1. monoclinic InGaPoSe₂ [Cc, No. 9]: r2SCAN meta-GGA (remark: without LO-TO splitting) highest phonon wavenumber at q = 0 (without LO–TO splitting) 258 1/cm
2. HfRh2Pt [P4/mmm], on the lattice of HfRh2Ni: MACE-MPA-0 (machine-learned potential) (remark: without LO-TO splitting) highest phonon wavenumber at q = 0 (without LO–TO splitting) 221 1/cm
3. trigonal ordered K₀.₅Li₀.₅BeSb [P-3m1, No. 164]: DFT (PBEsol) (remark: without LO-TO splitting) highest phonon wavenumber at q = 0 (without LO–TO splitting) 469 1/cm
4. tetragonal TaNi [P4/nmm, No. 129]: PET-MAD-S 1.6 (machine-learned potential) (remark: without LO-TO splitting) highest phonon wavenumber at q = 0 (without LO–TO splitting) 232 1/cm
5. trigonal ordered PbS₀.₈Te₀.₂ [P3m1, No. 156]: MACE-MPA-0 (machine-learned potential) (remark: without LO-TO splitting) highest phonon wavenumber at q = 0 (without LO–TO splitting) 249 1/cm
6. trigonal GeGaAsTe [P3m1, No. 156]: PET-OMAD-S+D3(BJ) (machine-learned potential) (remark: doubtful: it relaxed to a cell whose proportions differ from the given one's by over 8%; without LO-TO splitting) highest phonon wavenumber at q = 0 (without LO–TO splitting) 298 1/cm
7. tetragonal TaTiRu₃Co₃ [P4mm, No. 99]: SevenNet-0 (machine-learned potential) (remark: without LO-TO splitting) highest phonon wavenumber at q = 0 (without LO–TO splitting) 217 1/cm
8. monoclinic LiO₈ [Cm, No. 8], at p = 3 GPa: PET-OMAD-S (machine-learned potential) (remark: without LO-TO splitting) highest phonon wavenumber at q = 0 (without LO–TO splitting) 1519 1/cm
9. monoclinic ordered Au₂Sn₀.₅Si₀.₅Bi₂ [Pm, No. 6], biaxial ε∥ = +1.5%, (001) plane: DFT (PBEsol) (remark: without LO-TO splitting) highest phonon wavenumber at q = 0 (without LO–TO splitting) 305 1/cm
10. orthorhombic Ir₂AuZn₄ [Cmmm, No. 65]: DFT (PBEsol) (remark: without LO-TO splitting) highest phonon wavenumber at q = 0 (without LO–TO splitting) 249 1/cm
11. hexagonal Zr₃Ti₃Ge₂As [P-62m, No. 189]: MACE-MPA-0 (machine-learned potential) (remark: without LO-TO splitting) highest phonon wavenumber at q = 0 (without LO–TO splitting) 269 1/cm
12. rhombohedral AgCuF₆ [R-3, No. 148], biaxial ε∥ = -1.2%, (11-20) plane: SevenNet-0 (machine-learned potential) (remark: without LO-TO splitting) highest phonon wavenumber at q = 0 (without LO–TO splitting) 408 1/cm
13. tetragonal Cs₂HgTe₂ [I4/mmm, No. 139]: DFT (PBEsol) (remark: without LO-TO splitting) highest phonon wavenumber at q = 0 (without LO–TO splitting) 209 1/cm
14. anti-CdCl2-type yttrium hypocarbide: DFT (PBEsol) (remark: without LO-TO splitting) highest phonon wavenumber at q = 0 (without LO–TO splitting) 396 1/cm
15. trigonal Hf₂Ti₃NbN₆ [P-3m1, No. 164]: PET-MAD-S 1.6 (machine-learned potential) (remark: without LO-TO splitting) highest phonon wavenumber at q = 0 (without LO–TO splitting) 561 1/cm
16. orthorhombic indium(II) telluride [Pnnm, No. 58]: DFT (PBEsol) (remark: without LO-TO splitting) highest phonon wavenumber at q = 0 (without LO–TO splitting) 159 1/cm
17. cubic Nb₃WO₈ [Pm-3m, No. 221], +2.4% [111] uniaxial strain: SevenNet-l3i5 (machine-learned potential) (remark: without LO-TO splitting) highest phonon wavenumber at q = 0 (without LO–TO splitting) 563 1/cm
18. tetragonal MoAu₆Al [P4/mmm, No. 123]: DFT (PBEsol) (remark: not the ground state; without LO-TO splitting) highest phonon wavenumber at q = 0 (without LO–TO splitting) 189 1/cm
19. rhombohedral NiPbO₃ [R-3, No. 148]: DFT (PBEsol) (remark: without LO-TO splitting) highest phonon wavenumber at q = 0 (without LO–TO splitting) 660 1/cm
20. monoclinic Al₅N₂AsSb₂ [Cm, No. 8]: r2SCAN meta-GGA (remark: without LO-TO splitting) highest phonon wavenumber at q = 0 (without LO–TO splitting) 668 1/cm
21. Sr2PtCo3 [R-3m]: r2SCAN meta-GGA (remark: without LO-TO splitting) highest phonon wavenumber at q = 0 (without LO–TO splitting) 181 1/cm
22. AgTl2AlF6 [Fm-3m]: DFT (PBEsol) (remark: without LO-TO splitting) highest phonon wavenumber at q = 0 (without LO–TO splitting) 555 1/cm
23. MgHgZn2Te4 [P-4m2], on the lattice of CdHgZn2Te4: SevenNet-l3i5 (machine-learned potential) (remark: without LO-TO splitting) highest phonon wavenumber at q = 0 (without LO–TO splitting) 250 1/cm
24. rhombohedral Sn₃TeSe₈ [R-3m, No. 166], applied [11-20]–[0001] shear of +0.75%: r2SCAN+D3(BJ) (remark: without LO-TO splitting) highest phonon wavenumber at q = 0 (without LO–TO splitting) 249 1/cm